Within r2SCAN+rVV10, SiHCl3/TiN(100), clean surface (intact molecule, surface coverage 0.86 nm^-2) (remark: at best metastable, as a reacted form is lower in r2SCAN+rVV10) is found to have a surface deformation energy of 0.64 eV, an E_def(adsorbate) of 3.48 eV, an adsorbate-surface interaction energy E_int at the adsorbed geometry of -6.09 eV, a non-local van der Waals contribution to the adsorption energy of -0.54 eV, an adsorption ΔZPE of 0.02 eV and an ω_max of the adsorbate (harmonic) of 1858 cm⁻¹.
Within RPBE//rev-vdW-DF2, Mo(C2H5)F2* → MoF2* + C2H5* on Mo(110) (remark: this method puts whole depositions too far uphill) is found to have an energy of reaction with all species adsorbed separately of -0.42 eV.
the conversion of singlet distorted octahedral [TiCl3(OH)(H2O)2] to singlet trigonal bipyramidal [TiCl3(OH)(H2O)] in aqueous solution (equation balanced using liquid H2O) was studied in ωB97M-V/SMD//B3LYP-D4 with no outer waters (remark: not checked against measurements), where its ΔG°(25 °C) equals 23.4 kJ/mol.
Within r2SCAN ΔSCF on r2SCAN+rVV10 geometries, a C atom (bonded to H, 2 C and Hf; one of 8 alike) of intact adsorbed Hf(MeCp)2Me(OMe) on dried a-SiO2 slab with a free OH coverage of 1.4 nm⁻² and strained Si exposed at the surface (adsorbate coverage of 0.69 per nm²) (remark: not checked against measurements; one small patch, and a learned potential made the glass; the surface is metastable, as it has a lower form) is found to have a core-level C 1s binding-energy shift (relative to C bonded to H, 2 C and Hf in gaseous Hf(MeCp)2Me(OMe), 1.41, 1.42 and 2.53 Å from its heavy neighbours) of -0.08 eV, an initial-state part of the C 1s shift (relative to C bonded to H, 2 C and Hf in gaseous Hf(MeCp)2Me(OMe), 1.41, 1.42 and 2.53 Å from its heavy neighbours) of 0.63 eV and a final-state (screening) part of the C 1s shift (relative to C bonded to H, 2 C and Hf in gaseous Hf(MeCp)2Me(OMe), 1.41, 1.42 and 2.53 Å from its heavy neighbours) of -0.71 eV.
The Si_Hf–O_i complex in HfZrO4 (Pc) (polar orthorhombic phase, alternating Hf/Zr (001) layers, charge state 0) was studied in r2SCAN (remark: such values missed their lab check), where its O 1s initial-state CLS (binding-energy scale, perfect-crystal reference) of one atom at a distance of 2.6 Å from the defect centre equals -0.74 eV, its O 1s initial-state CLS (binding-energy scale, perfect-crystal reference) of one atom at a distance of 2.7 Å from the defect centre equals 0.27 eV, its O 1s initial-state CLS (binding-energy scale, perfect-crystal reference) of one atom at a distance of 3.1 Å from the defect centre equals 0.06 eV, its O 1s initial-state CLS (binding-energy scale, perfect-crystal reference) of one atom at a distance of 3.3 Å from the defect centre equals -0.03 eV, its O 1s initial-state CLS (binding-energy scale, perfect-crystal reference) of one atom at a distance of 3.4 Å from the defect centre equals 0.03 eV and its initial-state O 1s core-level binding-energy shift relative to the perfect crystal (single atom 3.8 Å from the defect center, lower value of the 2 inequivalent sites at that distance) equals -0.25 eV.
Within r2SCAN+rVV10, (3-aminopropyl)triethoxysilane adsorbed on bare β-Mo2N(001) (intact molecule, surface coverage 0.69 nm^-2) (remark: the surface is metastable, as it has a lower form) is found to have a surface deformation energy of 0.20 eV, an E_def(adsorbate) of 0.51 eV, an adsorbate-surface interaction energy E_int at the adsorbed geometry of -3.77 eV and a non-local van der Waals contribution to the adsorption energy of -1.22 eV.
Within ωB97M-V/SMD//B3LYP-D4, the second transition state in the aqueous cleavage of the Ge-H bond of Ge(GeH3)F2-H (a cluster model of germanium) by HF (3 further explicit waters, etchant at 1 mol/L, associative path; at this point: Ge-H breaks and H transfer) is found to have a Wiberg bond index (WBI) for the Ge-H bond to the departing group of 0.33, an IAO charge on the central Ge atom of 1.36 e and a partial charge on the leaving hydrogen from intrinsic atomic orbital analysis of -0.22 e.
Al/Ir-terminated IrAl(110) with adsorbed Al(CH3)Cl was studied in optB88-vdW//rev-vdW-DF2 (remark: the same calculation in rev-vdW-DF2 missed its lab check), where its energy of formation from Al(s), CH4(g), HCl(g) and H2(g) equals -2.59 eV.
V_Si in sinoite (Si2N2O) (N↑ − N↓ equivalent to 0 μB at q = -2 and 1 μB at q = -3, higher-lying local minimum at q = -3) was studied in HISS, where its total mass-weighted distortion ΔQ (-2/-3) equals 4.40 amu^½ Å and its ΔR_max between charge states -2 and -3 equals 0.87 Å.
the reaction SiH4* → SiH3* + H* on Si-terminated tetragonal WSi2(112) was studied in rev-vdW-DF2 (remark: not checked against measurements), where its energy of reaction with all species adsorbed separately equals -1.17 eV.
Within transition-state theory on ωB97M-V//r2SCAN+rVV10, the reaction O-H* + Ru(EtCp)2 → O-Ru(EtCp)* + EtCpH (Ru(EtCp)2 = bis(ethylcyclopentadienyl)ruthenium) at a full inhibitor layer of ethanol (bound by EtOH + OH* → C2H5O* + H2O; 5.9 per nm²) on amorphous HfO2 with 6.7 OH per nm² (1.19 nm² cell, gas at 10 Pa) (remark: not checked against measurements; from a constrained structure, not a true saddle; one patch of a glass that a learned potential made; with estimated vibrations) is found to have a log10 of the surface reaction rate constant relative to the adsorbed state, k in s⁻¹, T = 250 °C of -54.9.
Within r2SCAN+rVV10, the reaction Zr* + 2 AlCl3(g) → [2 Al in Zr's place, with 2 Cl adsorbed]* + ZrCl4(g) at a top Zr atom (originally bonded to 6 O) on clean monoclinic ZrO2(-111) surface (A = 1.33 nm² per surface cell) (remark: not checked against measurements) is found to have a reaction energy for the conversion step of -3.34 eV.
Within rev-vdW-DF2, solid Al2(NEt2)2(tBu)Cl3 (molecular solid, P21/c, 4 f.u. per primitive cell, assumed isostructural with the gallium analogue) is found to have a d_avg(Al–Cl) of 2.148 Å, a d_avg(Al–C) of 1.997 Å, a d_avg(Al–N) of 1.966 Å, a closest intermolecular H···H contact of 2.14 Å, a shortest intermolecular Cl···H distance of 2.80 Å and a shortest intermolecular Cl···C distance of 3.48 Å.
Substitutional Ti on the Si site at the (4,1) stacking fault on the (0001) plane in SiC (P6_3mc) (polytype 4H, Zhdanov numbers along the outward normal of the Si face, net charge 0) was studied in r2SCAN (VASP), where its relaxation volume at a bulk-like site far from the fault plane equals 5.4 Å3.
Within ωB97M-V//PBE0-D3(BJ), the gas-phase reaction SnH3(NEt2) → SnH3(NHEt) + C2H4 (remark: not checked against measurements) is found to have a one-step activation enthalpy at 298 K of 260.3 kJ/mol, a one-step free-energy barrier, ΔG‡, at T = 298 K and p = 1 bar of 260 kJ/mol, a one-step free-energy barrier, ΔG‡, at T = 500 K and p = 1 bar of 260 kJ/mol and a one-step free-energy barrier, ΔG‡, at T = 700 K and p = 1 bar of 260 kJ/mol.
The reaction C6H9* + H2 → hexyne + H* at a full inhibitor layer of 3-hexyne (bound by hexyne → C6H9* + ½ H2; 3.2 per nm²) on clean Ru(0001) (slab cell with a surface area of 1.57 nm²) was studied in r2SCAN+rVV10, where its dTS(H–C) of the bond formed in the reaction equals 1.60 Å, its H-H distance at the transition state, for a bond that the reaction breaks equals 4.04 Å, its smallest of the 7 scissile carbon–ruthenium bond distances at the transition state equals 2.05 Å, its longest carbon–ruthenium distance in the transition state among the 7 such bonds broken in the reaction equals 2.26 Å, its lower bound on ν_imag of the transition state equals 931 cm⁻¹ and its zero-point energy of the transition state less that of the separated reactants equals 0.07 eV.